1. (010)-oriented BeSiAsP surface (space group Cc, #9), SiAs-terminated, with BeP beneath, from the bulk band edges: HSE06 ionization energy 5.74 eV
2. (112)-oriented CuHfGe2 surface (space group P4/nmm, #129), Ge-terminated, with Hf2Cu2Ge2 beneath: r²SCAN work function 4.56 eV
3. 2H-WSe2 (space group P63/mmc), Ag on W's site: r²SCAN+rVV10 with HSE06 band edges (remark: further charges may be stable) zero phonon line (electron capture at charge 0) 0.82 eV, relaxation energy (electron capture at charge 0) 0.08 eV, emission peak if radiative (electron capture at charge 0) 0.74 eV, emission width at 300 K (electron capture at charge 0) 0.15 eV
4. MgNa2Si5O12 pyroxene, Na-on-Mg antisite defect (Na_{Mg}): r²SCAN with HSE06 band edges (remark: further charges may be stable) transition level above valence band (0/-1) 1.35 eV, transition level below conduction band (0/-1) 5.65 eV
5. Pt5Co4 (space group I4/mmm, #139), Ni in dilute solid solution: r²SCAN (remark: it replaces Co) heat of solution at saturation -0.10 eV, change of volume 0.9 Å³ per solute atom, solute moment 0.9 μB
6. (010)-oriented C8H12MnN10O2 surface (space group Cc, #9), H-terminated, with H, H, H, 2 C, NH, N (out of ON2), C, C, H, N, ON (out of ON2), N, Mn and H beneath: r²SCAN+rVV10 outer atoms move out from slab middle (H) 0.12 Å
7. (210)-oriented orthorhombic TiY2O5 surface (space group Pnma, #62), terminated by 4 O, with O beneath: r²SCAN tensile surface stress averaged over directions 2.1 N/m
8. B-Ta2O5 (space group C2/c), Mo on Ta's site, in the growth that favours it most: r²SCAN with HSE06 band edges formation energy with Fermi level at valence band top (charge +1) -2.37 eV, formation energy with Fermi level at valence band top (charge 0) 0.67 eV, formation energy with Fermi level at valence band top (charge -1) 4.17 eV, formation energy with Fermi level at valence band top (charge -2) 7.83 eV, formation energy with Fermi level at valence band top (charge -3) 12.40 eV
9. CsLa(SO4)2 (space group P21/c), (10-2) surface, ending in O over O, O and SO: r²SCAN filled surface states above valence top 0.41 eV, empty surface states below conduction bottom 0.11 eV, tensile surface stress averaged over directions 0.6 N/m
10. spinel Sc2CdSe4, Cd-on-Se antisite defect (Cd_{Se}), in the growth that favours it most: r²SCAN+rVV10 with HSE06 band edges formation energy with Fermi level in mid gap 1.17 eV
11. BiMgBaF (space group P4/nmm, #129), Mg vacancy defect (Vac_{Mg}), in the growth that favours it most: r²SCAN+rVV10 with HSE06 band edges (remark: further charges may be stable) formation energy with Fermi level in mid gap 1.03 eV
12. theta-Al2O3 (space group C2/m, #12), C substitutional on O (C_{O}), site 4i at 0.5 0 0.76, in the growth that favours it most: r²SCAN with HSE06 band edges (remark: further charges may be stable) formation energy with Fermi level in mid gap 3.96 eV